r2SCAN meta-GGA predicts that Li2AuBi (F-43m) has a states at the Fermi level per eV per atom of its element (Au 5d) of 0.031, a states at the Fermi level per eV per atom of its element (Bi 6s) of 0.029 and a states at the Fermi level per eV per atom of its element (Bi 6p) of 0.19.

r2SCAN meta-GGA gives MnP-type MoAs (Pnma) a states at the Fermi level per eV per atom of its element (Mo 4d) of 0.88, a states at the Fermi level per eV per atom of its element (As 4s) of 0.017 and a states at the Fermi level per eV per atom of its element (As 4p) of 0.085.

r2SCAN meta-GGA predicts that Y3Pd2PtSn3 (P-62m) has a states at the Fermi level per eV per atom of its element (Y 4d) of 0.43, a states at the Fermi level per eV per atom of its element (Pd 4d) of 0.12, a states at the Fermi level per eV per atom of its element (Pt 5d) of 0.15, a states at the Fermi level per eV per atom of its element (Sn 5s) of 0.027 and a states at the Fermi level per eV per atom of its element (Sn 5p) of 0.20.

r2SCAN meta-GGA gives Sr2ScRhO6 (Fm-3m) a states at the Fermi level per eV per atom of its element (Sr 4d) of 0.048, a states at the Fermi level per eV per atom of its element (Sc 3d) of 0.057, a states at the Fermi level per eV per atom of its element (Rh 4d) of 1.48 and a states at the Fermi level per eV per atom of its element (O 2p) of 0.21.

r2SCAN meta-GGA predicts that CaZr2Ir3 (P4/mmm) has a states at the Fermi level per eV per atom of its element (Ca 3d) of 0.18, a states at the Fermi level per eV per atom of its element (Zr 4d) of 0.40 and a states at the Fermi level per eV per atom of its element (Ir 5d) of 0.51.

r²SCAN+rVV10 predicts that PdSbTe4 (P2/m) has a states at the Fermi level per eV per atom of its element (Pd 4d) of 0.34, a states at the Fermi level per eV per atom of its element (Sb 5s) of 0.14, a states at the Fermi level per eV per atom of its element (Sb 5p) of 0.19, a states at the Fermi level per eV per atom of its element (Te 5s) of 0.026 and a states at the Fermi level per eV per atom of its element (Te 5p) of 0.50.

r2SCAN meta-GGA gives ScZr2Co9 (R-3m) a states at the Fermi level per eV per atom of its element (Sc 3d) of 0.60, a states at the Fermi level per eV per atom of its element (Zr 4d) of 0.62 and a states at the Fermi level per eV per atom of its element (Co 3d) of 0.97.

r2SCAN meta-GGA predicts that MgAg4Zn4 (I4/mmm) has a states at the Fermi level per eV per atom of its element (Ag 4d) of 0.028 and a states at the Fermi level per eV per atom of its element (Zn 3d) of 0.005.

r2SCAN meta-GGA gives Pd4Au5In (P-1) a states at the Fermi level per eV per atom of its element (Pd 4d) of 0.23, a states at the Fermi level per eV per atom of its element (Au 5d) of 0.092, a states at the Fermi level per eV per atom of its element (In 5s) of 0.11 and a states at the Fermi level per eV per atom of its element (In 5p) of 0.30.

r2SCAN meta-GGA predicts that Y2Zr2GaSb (I4mm) has a states at the Fermi level per eV per atom of its element (Y 4d) of 0.89, a states at the Fermi level per eV per atom of its element (Zr 4d) of 1.18, a states at the Fermi level per eV per atom of its element (Ga 4s) of 0.017, a states at the Fermi level per eV per atom of its element (Ga 4p) of 0.39, a states at the Fermi level per eV per atom of its element (Sb 5s) of 0.013 and a states at the Fermi level per eV per atom of its element (Sb 5p) of 0.16.

r2SCAN meta-GGA gives Ni9Se8 (Fm-3m) a states at the Fermi level per eV per atom of its element (Ni 3d) of 0.78 and a states at the Fermi level per eV per atom of its element (Se 4p) of 0.51.

r2SCAN meta-GGA predicts that TaCo (P63/mmc) has a states at the Fermi level per eV per atom of its element (Ta 5d) of 0.68 and a states at the Fermi level per eV per atom of its element (Co 3d) of 0.78.

r2SCAN meta-GGA gives Ti3VAl2 (Cmmm) a states at the Fermi level per eV per atom of its element (Ti 3d) of 0.82, a states at the Fermi level per eV per atom of its element (V 3d) of 1.19 and a states at the Fermi level per eV per atom of its element (Al 3p) of 0.14.

r2SCAN meta-GGA predicts that Ba2Pd4Zn3In (P-4m2) has a states at the Fermi level per eV per atom of its element (Ba 5d) of 0.58, a states at the Fermi level per eV per atom of its element (Pd 4d) of 0.21, a states at the Fermi level per eV per atom of its element (Zn 3d) of 0.006, a states at the Fermi level per eV per atom of its element (In 5s) of 0.072 and a states at the Fermi level per eV per atom of its element (In 5p) of 0.86.

r2SCAN meta-GGA gives Pd5GaBi (P4/mmm) a states at the Fermi level per eV per atom of its element (Pd 4d) of 0.12, a states at the Fermi level per eV per atom of its element (Ga 4s) of 0.027, a states at the Fermi level per eV per atom of its element (Ga 4p) of 0.24, a states at the Fermi level per eV per atom of its element (Bi 6s) of 0.045 and a states at the Fermi level per eV per atom of its element (Bi 6p) of 0.27.

r2SCAN meta-GGA gives AuZn3Ga (P21) a states at the Fermi level per eV per atom of its element (Au 5d) of 0.060, a states at the Fermi level per eV per atom of its element (Zn 3d) of 0.008, a states at the Fermi level per eV per atom of its element (Ga 4s) of 0.084 and a states at the Fermi level per eV per atom of its element (Ga 4p) of 0.35.